Calculated properties

Formula, System, Method, Remark, Result
wz-GaN with a cation-site Sb concentration of 4.17%, "no applied stress, one SQS realization with cell contents Ga46Sb2N48", HSE, not checked against measurements, a lattice parameter 3.201 angstrom; unit-cell dimension along the c axis 5.224 angstrom
a-HfO2 (6.7 OH/nm²), "reaction C2H5S* → C2H4 + S* + H* at a full inhibitor layer of ethanethiol (bound by EtSH + OH* → C2H5S* + H2O; 3.3 per nm²), in-plane cell area 1.19 nm²", transition-state theory on HSE06-D3(BJ)//r2SCAN+rVV10, r2SCAN+rVV10 missed its lab check on layers' densities and losses; one patch of a glass that a learned potential made; the reference surface relaxed to a lower form; with estimated vibrations, log10 of the first-order rate constant of the forward reaction in s⁻¹ at 250 °C -7.0